Simulation summary

Within r2SCAN, HfW2CN2 (P3m1) is found to have a theoretical VBM–CBM gap of 0.0 eV.

Within GW (G0W0 from PBE), CaCN2 (R-3m) is found to have a theoretical VBM–CBM gap of 5.4 eV.

Within PBE, Ca2PbH6 (P-3m1) is found to have a theoretical VBM–CBM gap of 0.0 eV.

trigonal Se (P3221) (-4.5% uniaxial strain along [1-100]) was studied in revPBE+D3(BJ), where its theoretical VBM–CBM gap equals 0.4 eV. In experiments on unstrained Se (P3121), the band gap is 1.79 eV.

ordered Hf0.5Zr0.5O2 (Cmmm) was studied in SCAN, where its theoretical VBM–CBM gap equals 4.2 eV.

Ti2PdNiSi4 (Pm) (at 1.5 GPa) was studied in AM05, where its theoretical VBM–CBM gap equals 0.0 eV.

Within HSE06@PBE, Ca5ZnO6 (P-6m2) ((0001) in-plane biaxial strain of +1.5%) is found to have a theoretical VBM–CBM gap of 3.7 eV.

Within PBE, YLiOS (P3m1) is found to have a theoretical VBM–CBM gap of 2.2 eV.